Simulation summary

monoclinic Tl3NdAc2Te6 (space group C2/m, #12)
functional: HSE06
remark: 4f levels left out
calculated direct gap Eg^dir: 2.17 eV
calculated Eg^SOC: 1.34 eV
calculated smallest same-k valence-to-conduction gap with SOC: 1.94 eV

β-SrCN2
functional: GW (G0W0 from r2SCAN)
calculated direct gap Eg^dir: 6.48 eV
QP renormalization factor Z_VBM: 0.80
spectral weight of the quasiparticle peak at the CBM: 0.86
calculated Eg^SOC: 5.50 eV
calculated smallest same-k valence-to-conduction gap with SOC: 6.48 eV

monoclinic Li3CuHf2Se6 (space group C2/m, #12)
functional: r²SCAN
calculated direct gap Eg^dir: 0.68 eV
calculated Eg^SOC: 0.69 eV

IrAsS (space group Pmn21)
functional: HSE06
calculated direct gap Eg^dir: 2.31 eV
calculated Eg^SOC: 1.62 eV
calculated smallest same-k valence-to-conduction gap with SOC: 2.19 eV

KSnVCl6 (space group P312)
functional: HSE06
calculated direct gap Eg^dir: 1.76 eV
calculated Eg^SOC: 1.71 eV

Cs3ScS3 (space group C2/m)
functional: HSE06
calculated direct gap Eg^dir: 3.57 eV
calculated Eg^SOC: 3.57 eV

K2PbSnCl6 (space group R3)
functional: HSE06
calculated direct gap Eg^dir: 3.78 eV
calculated Eg^SOC: 3.01 eV
calculated smallest same-k valence-to-conduction gap with SOC: 3.04 eV

CsPr(CO3)2 (space group P-1)
functional: HSE06
remark: 4f levels left out
calculated direct gap Eg^dir: 6.52 eV

monoclinic ZnIn2Cl2F2 (space group C2/m, #12)
functional: HSE06
calculated direct gap Eg^dir: 2.18 eV
calculated Eg^SOC: 2.07 eV

monoclinic Zn2Sn2Sb3As (space group C2, #5)
functional: r2SCAN+rVV10
calculated direct gap Eg^dir: 0.14 eV
calculated Eg^SOC: 0.00 eV

monoclinic KH2Cl3 (space group C2/c, #15)
functional: HSE06
calculated direct gap Eg^dir: 6.80 eV
calculated Eg^SOC: 6.80 eV

tetragonal Ba2LaCu2NbO8 (space group I4/mcm, #140)
functional: HSE06
calculated direct gap Eg^dir: 3.09 eV

triclinic Y3TaO7 (space group P1, #1)
functional: HSE06
calculated direct gap Eg^dir: 5.16 eV
calculated Eg^SOC: 5.02 eV
calculated smallest same-k valence-to-conduction gap with SOC: 5.10 eV

orthorhombic (NH4)2VF5 (space group Pnma, #62)
functional: HSE06
calculated direct gap Eg^dir: 3.81 eV

BiRuO5 (space group P1)
functional: HSE06
calculated direct gap Eg^dir: 1.26 eV

monoclinic K3AgU2S6 (space group C2/m, #12)
functional: HSE06
calculated direct gap Eg^dir: 2.26 eV